Simulation summary

Crystal & Symmetry & Method & Remark & Relative energy E$_{rel}$ (reference: P4/nmm ordering) [meV/atom] \\
\hline
AlGaSnBi2 & I-4m2 & r²SCAN & doubtful: it includes the strain energy of another functional's geometry & 0.673 \\
PtSiGe & P42/mmc & RPA@r2SCAN & - & 35.55 \\